DFT results

| formula | space group | system | functional | remark | calculated band gap [eV] | observed |
|---|---|---|---|---|---|---|
| L12 NbRh3 | - | biaxial ε∥ = -2%, (111) plane | PBEsol | - | 0.0 | - |
| Cu2CdVS2Se2 | #42 | using the Cu2CdSnS2Se2 cell parameters | HISS | doubtful: the run may have ended in a false, metastable or unconverged electronic or spin state | 0.0 | - |
| Sc2O3 | #12 | - | DD-RSH-CAM+SOC | - | 7.0 | Sc2O3 (cubic, Ia-3): band gap 6.0 eV |
| L10 NiPd | P4/mmm | - | HISS | doubtful: it relaxed to a cell whose proportions differ from the given one's by over 8% | 0.0 | - |
| MgSe | #160 | - | HSE06 | - | 3.6 | MgSe (zincblende, F-43m): band gap 4.0 eV |
| CaSc2ZrO6 | #146 | under +1.2% shear between [11-20] and [0001] | HSE06 | - | 6.1 | - |
| AlBP2 | #160 | pressure: 4 GPa | HSE06 | - | 1.2 | - |
| Al2SSe2 | #44 | - | WC | - | 2.2 | - |
| Tl2SnZn2Te4 | #12 | using the Cs2SnZn2Te4 cell parameters | HSE06 | - | 1.1 | - |
| Na2ThAs2 | #164 | biaxial ε∥ = +2.4%, (11-20) plane | WC | - | 1.1 | - |
| BaPbGa2Al2Se8 | #89 | - | LDA (VWN) | - | 1.8 | - |
| Pt2In | #2 | - | r2SCAN | - | 0.0 | - |
| KRbCdSnCl6 | #146 | - | HSE06 | - | 3.1 | - |
| Sc2InAl2N5 | #12 | (001) biaxial strain, ε∥ = +2%, ε⊥ = 0 | HISS | - | 3.6 | - |
| InGaAl2P4 | #38 | biaxial ε∥ = +1%, (001) plane | TASK | - | 2.2 | - |
| CdInPS | #160 | uniaxially strained by +2.4% along [0001] | r2SCAN | - | 1.0 | - |